Computed values

Calculations on Nb5Ru intermetallic [P4/mmm] with PET-OMat-S (machine-learned potential) yield a G_VRH of 43.78 GPa, a VRH Young's modulus of 122.0 GPa, an elastic stiffness constant C11 of 278.6 GPa, an elastic stiffness constant C12 of 160.8 GPa, an elastic stiffness constant C13 of 140.6 GPa and an elastic stiffness constant C33 of 286.8 GPa.
With PET-OMAD-S (machine-learned potential), we obtain for the lithium aluminum silicide LiAlSi [F-43m] a G_VRH of 50.76 GPa, a VRH Young's modulus of 121.5 GPa, an elastic stiffness constant C11 of 126.1 GPa, an elastic stiffness constant C12 of 37.22 GPa, an elastic stiffness constant C44 of 55.46 GPa and a Γ-point frequency of the computational cell's topmost phonon branch of 400.9 cm-1.